Calculated properties

crystal & space group & theory & remark & energy relative to the composition-weighted average of CoPdB2 and FeCoB2 in their P21/c forms [meV per atom] \\
\hline
Fe3Co4PdB8 & P1 & r²SCAN & doubtful: it includes the strain energy of another functional's geometry & 16.82 \\
triclinic Pd3Co4FeB8 & P1, No. 1 & r²SCAN & doubtful: it includes the strain energy of another functional's geometry & 2.137 \\